Computed values

According to r2SCAN, Sc₅Bi₃ (space group Pnma) has a 3d-projected local density of states at the Fermi level per eV per scandium atom of 1.02, a 6s-projected local density of states at the Fermi level per eV per bismuth atom of 0.004 and a 6p-projected local density of states at the Fermi level per eV per bismuth atom of 0.072.
According to r2SCAN+U, Ni₅Ti(PO₄)₆ (space group R3) has a 3d-projected local density of states at the Fermi level per eV per nickel atom of 0.22, a 3d-projected local density of states at the Fermi level per eV per titanium atom of 0.014, a 3p-projected local density of states at the Fermi level per eV per phosphorus atom of 0.008 and a 2p-projected local density of states at the Fermi level per eV per oxygen atom of 0.21.